First-principles data

DD-PBE0 on HSE06 geometries gives the vacancy-O pair (V_C–O_C) in 4H-silicon carbide (P63mc, #186) (4H polytype, charge -1, spin 1/2, on the hexagonal site of C and the quasi-cubic site of C, about Cs symmetry, nucleus: Si with 3 C at 1.89 to 1.94 Å and 1 Si at 2.30 Å, 2.3 Å from the atom with the most spin) a Voronoi atomic spin population ρ of 0.016 electrons.
r2SCAN on HSE06 geometries predicts that the N-F pair (N_i–F_O) in baddeleyite-type hafnia (charge +1, spin 1/2, on the O site with 3 Hf at a mean 2.08 Å, about C1 symmetry, nucleus: F with 3 Hf at 2.15 to 2.26 Å and 1 O at 2.45 Å, part of the defect, 2.54 Å from the atom with the most spin) (remark: this charge is never the stable one) has a Voronoi atomic spin population ρ of 0.002 electrons.
PBEsol on HSE06 geometries predicts that In on Si's site next to interstitial C in diamond cubic Si (Fd-3m) (charge 0, spin 1/2, about Cs symmetry, nucleus: C with 3 Si at 1.80 to 1.83 Å, part of the defect and with the most spin) (remark: sensitive to the k-mesh) has a Voronoi atomic spin population ρ of 0.208 electrons.
DFT-HSE06 predicts that the vacancy-Sn pair (V_O–Sn_Si) in α-quartz silicon dioxide (charge -1, spin 1/2, about C1 symmetry, nucleus: Si with 3 O at 1.63 to 1.64 Å, 2.7 Å from the atom with the most spin) has a Voronoi atomic spin population ρ of 0.307 electrons, an integrated s spin density inside the atomic PAW sphere of 0.086 electrons, an integrated p spin density inside the atomic PAW sphere of 0.087 electrons and an atomic d spin population ρ_d (PAW sphere) of 0.008 electrons.
DD-PBE0 on HSE06 geometries gives a P substitutional on Si (P_Si) in β-silicon nitride (charge 0, spin 1/2, about C1 symmetry, nucleus: Si with 4 N at 1.73 to 1.79 Å, 2.59 Å from the atom with the most spin) (remark: this charge is never the stable one) a Voronoi atomic spin population ρ of 0.112 electrons.